First-principles data

* NiCu2Al (I-4m2), (100) face, 3.6 Å film: MS-PBEl theoretical band gap 0.0 eV